PBE0-D3(BJ) on r²SCAN+rVV10 geometries gives the reaction Si-Si + CH3OH → Si-OCH3 + H-Si of one molecule with one Si-Si bond in H12Si108 model of a-Si:H with 10% H (mean value for 3 representative bonds) (remark: the same calculation in r2SCAN+rVV10 missed its lab check on reaction energies; a learned potential made the glass; some cells of the glass have a lower form; many such bonds gave no path; at some sites the attacked bond doesn't fully break; at some sites the search may have missed a lower form) a reaction energy relative to the gas-phase molecule and the pristine glass (negative = exothermic) of 1.43 eV.
HSE06-D3(BJ)//r²SCAN+rVV10 predicts that the reaction O-H* + O-GaMe2* → (O)2GaMe* + CH4 (later ligand exchange; following O-H* + GaMe3 → O-GaMe2* + CH4; the grafted Ga is bonded to two O of the surface) on hydroxylated HfO2(001) of the monoclinic phase, with 7.6 bridging OH groups per nm² (simulation cell of area 1.06 nm²) (remark: not checked against measurements; may be largely strain) has a ΔE_rxn (to separated products) of 0.39 eV, a ΔE_rxn to the adsorbed products, prior to product desorption of 0.10 eV and a desorption energy E_des of the gaseous product of 0.29 eV.
HSE06-D3(BJ)//r²SCAN+rVV10 gives the etch step (*Ge)GeF3 + F2(g) → *GeF + GeF4(g) (F2 breaking the last Ge-Ge back bond; once the site has reacted with 2 HF) on slab of Ge(111) whose top-layer atoms are each capped with one H (in-plane cell area of 1.25 nm²) (remark: not checked against measurements; may include the relief of strain in an etched pit) an energy of the separated products relative to the separated reactants of -5.57 eV.
rev-vdW-DF2 gives the surface reaction hfac(ads) + H2O(ads) → Hhfac(ads) + OH(ads) on Ir(100) (Hhfac: hexafluoroacetylacetone (enol), hfac: hexafluoroacetylacetonate) (remark: not checked against measurements) a reaction energy at infinite separation of the adsorbed species of -0.31 eV.
optB88-vdW//rev-vdW-DF2 gives the reaction SiH4* → SiH3* + H* on Mo(321) precovered with 1.8 acac per nm² (1.67 nm² cell, acac: acetylacetonate) (remark: not checked against measurements; an adsorbed state may be short-lived; it may split as it lands; the layer has a lower arrangement that the search missed) a reaction energy at infinite separation of the adsorbed species of -1.65 eV.
optB88-vdW//rev-vdW-DF2 gives SiH3CH3* → CH3* + SiH3* on F-precovered, Si-terminated Mo3Si(110) (17.7 F/nm²) (A = 1.35 nm²) (remark: not checked against measurements; the surface itself rearranges; the layer rearranges into a higher form than its reference, and a lower one may exist) a reaction energy at infinite separation of the adsorbed species of 2.67 eV.
rev-vdW-DF2 predicts that the reaction Hf(NH2)F3* → Hf(NH2)F2* + F* on Hf/N-terminated HfN(100) (remark: this method puts whole depositions too far uphill) has a reaction energy at infinite separation of the adsorbed species of 0.58 eV.
r²SCAN+rVV10 predicts that the etch step (*Ge)2GeH2 → the surface without it + GeH2(g) (GeH2 leaving; once the site has reacted with 1 H2) on H-terminated Si0.5Ge0.5(100)-(2×1) with one H per dimer atom (in-plane cell area of 1.22 nm²) (remark: this method missed its lab check on desorption; one random arrangement of the alloy) has a reaction energy for infinitely separated products of 4.02 eV.
r²SCAN+rVV10//rev-vdW-DF2 gives the dissociation step H2(a) → 2 H(a) over Rh(211) with an adlayer of 2.8 CH2CHCH2 per nm² (A = 1.07 nm²) (remark: not checked against measurements; an adsorbed state may be short-lived; it may split as it lands; the slab's lower magnetic state isn't used) a reaction energy at infinite separation of the adsorbed species of -0.65 eV.
rev-vdW-DF2 predicts that the reaction Al(CH3CH(CH2)CH3)3* → Al(CH3CH(CH2)CH3)2* + CH3CH(CH2)CH3* on Al-terminated RuAl(100) (remark: this method puts whole depositions too far uphill) has a reaction energy at infinite separation of the adsorbed species of 0.10 eV.
optB88-vdW//rev-vdW-DF2 gives the reaction AlH2(N(CH3)3)* → AlH(N(CH3)3)* + H* on Al-terminated Ni2Al3(10-11) (remark: this method puts whole depositions too far uphill) a reaction energy at infinite separation of the adsorbed species of -0.12 eV.
optB88-vdW//rev-vdW-DF2 gives SiCl2F(ads) → SiClF(ads) + Cl(ads) on Si-terminated Mo5Si3(110) (remark: not checked against measurements) a reaction energy at infinite separation of the adsorbed species of -0.72 eV.
PBE0-D3(BJ) on r²SCAN+rVV10 geometries gives the reaction Si-O + H2 → Si-H + H-O of one molecule with one Si-O bond in amorphous SiO2 of low density (at one 1.61 Å bond picked as typical, with the attacked Si bonded to 4 O, and the leaving O to 2 Si at an angle of 125° to the bond) (remark: the same calculation in r2SCAN+rVV10 missed its lab check on reaction energies; the glass is a bond-switching model) a reaction energy relative to the gas-phase molecule and the pristine glass (negative = exothermic) of 1.65 eV.
RPBE//rev-vdW-DF2 predicts that the reaction cyclo[C(CHCH2)CHCHCHCH]* → cyclo[C(CCH2)CHCHCHCH]* + H* on Ni-terminated δ-Ni2Si(100) (axes b < a < c) precovered with 15.3 Si per nm² (A = 1.05 nm²) (remark: not checked against measurements; the surface itself rearranges) has a reaction energy at infinite separation of the adsorbed species of 0.52 eV.
optB88-vdW//rev-vdW-DF2 gives the reaction SiH3CH3* → SiH2CH3* + H* on Si-terminated NbSi2(10-12) precovered with 5.2 I per nm² (1.53 nm² cell) (remark: not checked against measurements; the surface itself rearranges; an adsorbed state may be short-lived; the layer rearranges into a higher form than its reference, and a lower one may exist) a reaction energy at infinite separation of the adsorbed species of -0.28 eV.
r²SCAN+rVV10//rev-vdW-DF2 gives the SiH3SiHSiH3–H bond-breaking step Si3H8* → SiH3SiHSiH3* + H* on Si-terminated NiSi2(111) with 1.7 PF3 nm⁻² preadsorbed (A = 1.15 nm²) (remark: not checked against measurements; an adsorbed state may be short-lived) a reaction energy at infinite separation of the adsorbed species of -1.08 eV.
RPBE//rev-vdW-DF2 predicts that the reaction CH3NC* → CH2NC* + H* on Si/Ti-terminated C54-TiSi2(131) (axes a < b < c) (remark: not checked against measurements) has a reaction energy at infinite separation of the adsorbed species of 0.56 eV.
r²SCAN+rVV10//rev-vdW-DF2 predicts that the elementary step SiH4* → SiH3* + H* on the Co/Si-terminated CoSi(100) surface precovered by 3.2 Me-amd nm⁻² (1.56 nm² cell, Me-amd: N,N'-dimethylacetamidinate) (remark: not checked against measurements; it may split as it lands; the layer rearranges into a lower form than its reference; the layer has a lower arrangement that the search missed; the slab's lower magnetic state isn't used) has a reaction energy at infinite separation of the adsorbed species of -0.26 eV.
rev-vdW-DF2 predicts that the reaction Al(N(CH3)2)I* → Al(N(CH3)2)* + I* on Al/Cu-terminated θ-CuAl2(101) (remark: this method puts whole depositions too far uphill) has a reaction energy at infinite separation of the adsorbed species of 0.00 eV.
r²SCAN+rVV10//rev-vdW-DF2 gives CH3CH(CH3)NH* → CH3CH(CH3)N* + H* on Co/Si-terminated CoSi2(110) (remark: not checked against measurements) a reaction energy at infinite separation of the adsorbed species of 0.03 eV.
RPBE//rev-vdW-DF2 predicts that the reaction HfBr4* + Si* → HfBr3* + SiBr* on Si-terminated HfSi(210) (axes b < c < a) (remark: this method puts whole depositions too far uphill) has a reaction energy at infinite separation of the adsorbed species of 0.34 eV.
r²SCAN+rVV10//rev-vdW-DF2 predicts that the reaction Co(EtCp)2* → Co(EtCp)* + (EtCp)* on Co(0001) (remark: this method puts whole depositions too far uphill) has a reaction energy at infinite separation of the adsorbed species of -1.42 eV.
optB88-vdW//rev-vdW-DF2 predicts that the reaction Mo(N(CH3)2)4* + H* → Mo(N(CH3)2)3* + HN(CH3)2* on Si-terminated hexagonal MoSi2(10-11) (remark: this method puts whole depositions too far uphill) has a reaction energy at infinite separation of the adsorbed species of -1.12 eV.
RPBE//rev-vdW-DF2 predicts that NiHCl(ads) → NiCl(ads) + H(ads) on Al-terminated NiAl(100) (remark: this method puts whole depositions too far uphill) has a reaction energy at infinite separation of the adsorbed species of 0.15 eV.
rev-vdW-DF2 gives the dissociation of adsorbed SiFN(CH3)2 into adsorbed SiN(CH3)2 and F on Ni/Si-terminated NiSi(010) (b < a < c setting) (remark: not checked against measurements) a reaction energy at infinite separation of the adsorbed species of 0.11 eV.
optB88-vdW//rev-vdW-DF2 gives the dissociation of adsorbed N2O into adsorbed N2 and O on O-precovered Ru(0001) (9.8 O atoms per nm²) (A = 1.02 nm²) (remark: not checked against measurements) a reaction energy at infinite separation of the adsorbed species of -2.29 eV.
RPBE//rev-vdW-DF2 predicts that the step in which adsorbed CH2CH(CH2)O and adsorbed O react to give adsorbed CH2CH(CH)O and adsorbed OH on Pt(111) (remark: not checked against measurements) has a reaction energy at infinite separation of the adsorbed species of 0.57 eV.
r²SCAN on r²SCAN+rVV10 geometries predicts that the reaction Si-O + CH3OH → Si-OCH3 + H-O of one molecule with one Si-O bond in CH2-bridged OSG (SiCOH) with CH2 at 25% of the bridging sites (modeled as Si32C16O48H32) (single 1.63 Å bond picked for low TS energy, attacked Si 4-fold coordinated by O, leaving O 2-fold coordinated by Si, bond angle at that O 134°) (remark: the same calculation in r2SCAN+rVV10 missed its lab check on reaction energies; the glass is a bond-switching model) has a reaction energy relative to the gas-phase molecule and the pristine glass (negative = exothermic) of 0.20 eV.
RPBE//r²SCAN+rVV10 gives the reaction N-H* + Mg(EtCp)2 → N-Mg(EtCp)* + EtCpH (first ligand exchange) on β-Si3N4(0001) with 6.0 NH2 and 6.0 NH per nm² (1.50 nm² cell) (remark: not checked against measurements) an energy of the separated products relative to the separated reactants of 0.42 eV, a net energy change from isolated reactants to isolated products at the most favorable site examined of 0.30 eV and an E(adsorbed products before desorption) − E(separated reactants) of 1.42 eV.
rev-vdW-DF2 gives cyclo[CH(O)CHCHCHCHCH]* decomposition to C6H6* and adsorbed atomic oxygen on the (110) surface of tungsten (remark: not checked against measurements) a reaction energy at infinite separation of the adsorbed species of -1.84 eV.
rev-vdW-DF2 gives Si3H8* → SiH3SiH2SiH2* + H* on Si/Ti-terminated Ti5Si3(0001) (remark: not checked against measurements; the program warned about an electronic state; an adsorbate has partly split) a reaction energy at infinite separation of the adsorbed species of -1.97 eV.
HSE06-D3(BJ)//r²SCAN+rVV10 gives the reaction H* + H* → H2(g) (recombinative desorption) at two bonded surface atoms (Al-H and Sb-H) on otherwise adsorbate-free AlSb(110) surface (surface supercell of 1.61 nm²) (remark: not checked against measurements) an energy of reaction to the separated products of 0.16 eV, a surface reaction energy excluding product desorption of 0.03 eV and an E_des of the gaseous product of 0.13 eV.